Calculated properties

Crystal	Space group	Method	Remark	Result
monoclinic ordered Sc0.5Ga0.5N	Cm, monoclinic	MS1	-	energy of formation -1.03 eV per atom
trigonal WTiC	P31m, trigonal	PBEsol	-	energy of formation -0.54 eV per atom
rhombohedral ordered Sn0.25Ge0.75O2	R-3, rhombohedral	rigid-ion Morse (force field)	doubtful: the cell and its end members may not have kept one structure	energy of mixing from SnO2 and GeO2 in the Pa-3 structure -40.38 meV/atom
tetragonal AgHfSc4	P4/mmm, tetragonal	HISS	-	calculated band gap 0.00 eV